DFT results

When KPtO6I (P312) is calculated with r2SCAN, the enthalpy of formation is -0.86 eV per atom.

When Mo2CrRhN (P4/mmm) is calculated with PBEsol, the enthalpy of formation is -0.28 eV per atom.

When ordered W0.5Mo0.5O3 (P3m1) is calculated with mBEEF (remark: doubtful: it includes the strain energy of another functional's geometry), the enthalpy of formation is -2.20 eV per atom.

We ran rVV10 on C4H4Cl2HgN2 (C2/c) and found that its enthalpy of formation is -0.16 eV per atom.

We ran LAK on ordered Cs2.5K0.5As (P-6m2) (remark: doubtful: it includes the strain energy of another functional's geometry) and found that its enthalpy of formation is -0.38 eV per atom.

When C14H10N4O4 (P-1) is calculated with r2SCAN (remark: doubtful: it includes the strain energy of another functional's geometry), the enthalpy of formation is -0.23 eV per atom.

We ran PET-OMat-S (machine-learned potential) on Ta2MoGe2Si4 (C222) and found that its enthalpy of formation is -0.35 eV per atom.

When Zr3Sn (P6_3/mmc) is calculated with r2SCAN, the enthalpy of formation is -0.39 eV per atom.

When SnHgZn2Te2Se2 (P1) is calculated with HSE06, the enthalpy of formation is -0.44 eV per atom.

When C8H21NO4Te (P-1) is calculated with LDA (remark: doubtful: it includes the strain energy of another functional's geometry), the enthalpy of formation is -0.43 eV per atom.

When PdNiSn (P4/nmm) is calculated with SevenNet-l3i5 (machine-learned potential), the enthalpy of formation is -0.39 eV per atom.

In the lab, CaO2 (I4/mmm) shows a formation enthalpy of -157.4 kcal/mol. We ran SevenNet-0 (machine-learned potential) on CaO2 (Pna2_1) and found that its enthalpy of formation is -1.95 eV per atom.

We ran MACE-MPA-0 (machine-learned potential) on Ir2PtAl3 (Cmmm) and found that its enthalpy of formation is -0.93 eV per atom.

When Hf3FeCo2 (P-3m1) is calculated with BEEF-vdW (remark: doubtful: it includes the strain energy of another functional's geometry), the enthalpy of formation is -0.36 eV per atom.

When HfAl2Ga6 (P6/mmm) is calculated with r2SCAN, the enthalpy of formation is 0.01 eV per atom.

We ran RPA@r2SCAN on CaOsCoC2 (I-4m2) and found that its enthalpy of formation is 0.20 eV per atom.